Compound, Space group, Case, Functional, Remark, ⁴⁷Ti anisotropic hyperfine coupling b (A∥ = a + 2b) [MHz]
rutile TiO₂, "P4₂/mnm, #136", "Tc dopant on a Ti site, charge -2, spin 3/2, about Cs symmetry, nucleus: Ti with 6 O at 2.00 to 2.03 Å, 3.58 Å from the atom with the most spin", PBEsol on HSE06 geometries, "hardly checked against measurements for such a metal; this charge is never the stable one; the orbital term is left out, and may be large", 2.14